Task: estimate the MACE-MPA-0 (machine-learned potential) result for HgMoNSb (space group P3m1).
Answer: formation energy 0.49 eV per atom

Task: estimate the PET-OMat-S (machine-learned potential) result for HfMo2N3 (space group P-6m2).
Answer: formation energy -0.74 eV per atom

Q: What does DFT-PBEsol give for W3GeSi5 (space group Cm)?
A: The formation energy is -0.36 eV per atom.

Q: What does DFT-PBE give for cubic AlAuFeMn (space group No. 216) (remark: doubtful: it includes the strain energy of another functional's geometry)?
A: The formation energy is -0.09 eV per atom.

Q: What does PET-OMat-S (machine-learned potential) give for cubic Ir4ZrSc (space group No. 216)?
A: The formation energy is -0.73 eV per atom.

Task: estimate the rSCAN result for CdMgTe2 (space group P3m1) (remark: doubtful: it includes the strain energy of another functional's geometry).
Answer: formation energy -0.80 eV per atom

Q: What does PET-MAD-S 1.6 (machine-learned potential) give for Rb5PCl2 (space group P4/mmm)?
A: The formation energy is -1.14 eV per atom.

Q: What does DFT-PBE give for a sheet of MnSiS3 (remark: doubtful: it includes the strain energy of another functional's geometry)?
A: The formation energy is -0.43 eV per atom.

Task: estimate the r2SCAN+rVV10 result for trigonal VMoSeTe3 (space group No. 156) (remark: doubtful: it includes the strain energy of another functional's geometry).
Answer: formation energy -0.43 eV per atom

Task: estimate the DFT-r2SCAN result for orthorhombic Al3B3N5P (space group No. 38).
Answer: formation energy -0.43 eV per atom

Task: estimate the SevenNet-0 (machine-learned potential) result for orthorhombic Sn2AuAg5 (space group No. 38).
Answer: formation energy -0.05 eV per atom

Q: What does TPSS give for tetragonal ordered GaTe0.5Se0.5 (space group No. 123)?
A: The formation energy is -0.08 eV per atom.

Q: What does DFT-PBE give for tetragonal IrTiSi2 (space group No. 123)?
A: The formation energy is -0.51 eV per atom.

Task: estimate the r2SCAN+D3(BJ) result for hexagonal ordered WS1.5Se0.5 (space group No. 187) (P-6m2 ordered phase, 20% dissimilar pairs).
Answer: formation energy -0.88 eV per atom

Task: estimate the LAK result for Pb4SSeTe2 (space group C2/m) (remark: doubtful: it includes the strain energy of another functional's geometry).
Answer: formation energy -0.48 eV per atom

Task: estimate the DFT-PBEsol result for cubic MgLiF3 (space group No. 221).
Answer: formation energy -3.09 eV per atom

Q: What does AM05 give for tetragonal ZrHfPb2O6 (space group No. 123) (remark: doubtful: it includes the strain energy of another functional's geometry)?
A: The formation energy is -2.54 eV per atom.

Task: estimate the rev-vdW-DF2 result for tetragonal TiNbN2 (space group No. 123).
Answer: formation energy -1.58 eV per atom

Q: What does DFT-PBE give for rhombohedral zinc silicon diarsenide (space group No. 160)?
A: The formation energy is -0.10 eV per atom.
Experiment gives ZnSiAs2 (I-42d) a formation enthalpy of -92.9 kJ/mol.

Task: estimate the PET-OMat-S (machine-learned potential) result for rhombohedral Sn2Ge5C (space group No. 160).
Answer: formation energy 0.31 eV per atom

Q: What does WC give for Y2Al3BN6 (space group P3m1) (remark: doubtful: it includes the strain energy of another functional's geometry)?
A: The formation energy is -1.05 eV per atom.

Task: estimate the DFT-PBE result for LaTiAl2O6 (space group R32).
Answer: formation energy -2.90 eV per atom

Task: estimate the PBE+D3(BJ) result for Cd2SeTe (space group P3m1).
Answer: formation energy -0.51 eV per atom

Task: estimate the PET-OMat-S (machine-learned potential) result for tetragonal CuCo (space group No. 129).
Answer: formation energy 0.08 eV per atom

Task: estimate the DFT-r2SCAN result for orthorhombic Ta2LiNaO6 (space group No. 38) (remark: doubtful: it includes the strain energy of another functional's geometry).
Answer: formation energy -2.88 eV per atom

Task: estimate the DFT-PBE result for orthorhombic PtCo2Fe (space group No. 25) (remark: doubtful: it includes the strain energy of another functional's geometry).
Answer: formation energy -0.02 eV per atom

Task: estimate the DFT-PBEsol result for Ba2TiSnO6 (space group Fm-3m).
Answer: formation energy -2.81 eV per atom

Task: estimate the SevenNet-0 (machine-learned potential) result for WC-type vanadium(III) nitride.
Answer: formation energy -1.10 eV per atom
Experiment gives VN (Fm-3m) a formation enthalpy of -52 kcal/mol (298 K).

Q: What does PBE+U give for monoclinic WNiBiO6 (space group No. 12)?
A: The formation energy is -1.64 eV per atom.

Q: What does PBE+U give for monoclinic VPbP2O8 (space group No. 15)?
A: The formation energy is -2.56 eV per atom.

Q: What does rSCAN give for orthorhombic V3WO8 (space group No. 47) (remark: doubtful: it includes the strain energy of another functional's geometry)?
A: The formation energy is -2.53 eV per atom.

Q: What does DFT-PBE give for monoclinic Al6Se7 (space group No. 11)?
A: The formation energy is -0.63 eV per atom.